First-principles data

[LDA] VNbK2S4 in P-6m2 (remark: doubtful: the gap is so narrow that the bands may be inverted): mean electron mass = 0.86 electron masses
[r2SCAN+D3(BJ)] TiReS3Se in R3m: net moment = 0.1 μB per atom
[LDA] SrCu3Al2 in P6/mmm: density of states within about 0.2 eV of the Fermi level = 0.533 states/eV per atom
[HSE] SiSe2 in P21/c, -2% uniaxial strain along [010]: lattice constant a = 7.929 Å, lattice constant b = 7.843 Å, lattice constant c = 15.99 Å, density = 3.805 g/cm³, mean distance to the nearest neighbour = 2.281 Å, shortest distance from Se to its first shell of neighbours = 2.276 Å [observed: unstrained SiSe2 (phase not stated): density 3.665 g/cm³]